Computed values

Sr2AuScO4 (space group Pbcn), temperature: 300 by Boltzmann equation in the hybrid HSE06 -> mean relative phonon linewidth at room temperature (HSE06) 17.5 %
WCuBa₂O₆ (space group Cmc2₁, no. 36), temperature: 300 by Boltzmann equation in the hybrid HSE06 -> mean relative phonon linewidth at room temperature (HSE06) 3.3 %, off-diagonal share of the lattice thermal conductivity at room temperature in an HSE06 BTE calculation 19.83 %
CuO (space group P3221), temperature: 300 by Boltzmann equation in the hybrid HSE06 -> mean relative phonon linewidth at room temperature (HSE06) 1.3 %, off-diagonal share of the lattice thermal conductivity at room temperature in an HSE06 BTE calculation 1.30 %
α-AgMgSb, temperature: 300 by Boltzmann equation in the hybrid HSE06 -> mean relative phonon linewidth at room temperature (HSE06) 6.9 %, relative coherence contribution to the lattice thermal conductivity at room temperature (HSE06) 42 %
Mn₂MgBaO₆ (space group P3̄1m, no. 162), temperature: 300 by Boltzmann equation in the hybrid HSE06 -> mean relative phonon linewidth at room temperature (HSE06) 1.0 %, off-diagonal share of the lattice thermal conductivity at room temperature in an HSE06 BTE calculation 3.65 %
AuTlS (space group C2/m, no. 12), temperature: 300 by Boltzmann equation in the hybrid HSE06 -> mean relative phonon linewidth at room temperature (HSE06) 14.1 %
Ag₃CuMg₄Sb₄ (space group Cc, no. 9), temperature: 300 by Boltzmann equation in the hybrid HSE06 -> mean relative phonon linewidth at room temperature (HSE06) 5.0 %, relative coherence contribution to the lattice thermal conductivity at room temperature (HSE06) 35 %
Ca₂Tl₂O₅ (space group Cmcm, no. 63), temperature: 300 by Boltzmann equation in the hybrid HSE06 -> mean relative phonon linewidth at room temperature (HSE06) 9.3 %
NiTe₂O₅ (space group C2/c, no. 15), temperature: 300 by Boltzmann equation in the hybrid HSE06 -> mean relative phonon linewidth at room temperature (HSE06) 8.9 %
PtCuO₂ (space group Pmna, no. 53), temperature: 300 by Boltzmann equation in the hybrid HSE06 -> mean relative phonon linewidth at room temperature (HSE06) 0.5 %, off-diagonal share of the lattice thermal conductivity at room temperature in an HSE06 BTE calculation 0.19 %
GaMnO₃ (space group Pmma, no. 51), temperature: 300 by Boltzmann equation in the hybrid HSE06 -> mean relative phonon linewidth at room temperature (HSE06) 3.0 %, off-diagonal share of the lattice thermal conductivity at room temperature in an HSE06 BTE calculation 3.94 %
Li₇I₆Br (space group R3, no. 146), temperature: 300 by Boltzmann equation in the hybrid HSE06 -> mean relative phonon linewidth at room temperature (HSE06) 5.2 %
W₃Gd₂Ba₆O₁₈ (space group R3̄, no. 148), temperature: 300 by Boltzmann equation in the hybrid HSE06 -> mean relative phonon linewidth at room temperature (HSE06) 5.1 %, off-diagonal share of the lattice thermal conductivity at room temperature in an HSE06 BTE calculation 44.30 %
Ir₃TlSb₂Te₆ (space group C2/m, no. 12), temperature: 300 by Boltzmann equation in the hybrid HSE06 -> mean relative phonon linewidth at room temperature (HSE06) 3.2 %, relative coherence contribution to the lattice thermal conductivity at room temperature (HSE06) 3.00 %
VOF (space group I4/m, no. 87), temperature: 300 by Boltzmann equation in the hybrid HSE06 -> mean relative phonon linewidth at room temperature (HSE06) 1.2 %, off-diagonal share of the lattice thermal conductivity at room temperature in an HSE06 BTE calculation 2.12 %
CsCrVO3F3 (space group Pnma), temperature: 300 by Boltzmann equation in the hybrid HSE06 -> mean relative phonon linewidth at room temperature (HSE06) 2.6 %, relative coherence contribution to the lattice thermal conductivity at room temperature (HSE06) 27 %
Gd₂Ba₆Te₃O₁₈ (space group P3̄, no. 147), temperature: 300 by Boltzmann equation in the hybrid HSE06 -> mean relative phonon linewidth at room temperature (HSE06) 5.0 %, off-diagonal share of the lattice thermal conductivity at room temperature in an HSE06 BTE calculation 36.41 %
Cu2SiO4 (space group I41/amd), temperature: 300 by Boltzmann equation in the hybrid HSE06 -> mean relative phonon linewidth at room temperature (HSE06) 1.0 %, off-diagonal share of the lattice thermal conductivity at room temperature in an HSE06 BTE calculation 3.12 %
rhombohedral Cr2S3 (space group R-3), temperature: 300 by Boltzmann equation in the hybrid HSE06 -> mean relative phonon linewidth at room temperature (HSE06) 0.5 %, off-diagonal share of the lattice thermal conductivity at room temperature in an HSE06 BTE calculation 0.85 %
Ti₃CrCu₃HoO₁₂ (space group R3̄, no. 148), temperature: 300 by Boltzmann equation in the hybrid HSE06 -> mean relative phonon linewidth at room temperature (HSE06) 3.2 %, off-diagonal share of the lattice thermal conductivity at room temperature in an HSE06 BTE calculation 28.65 %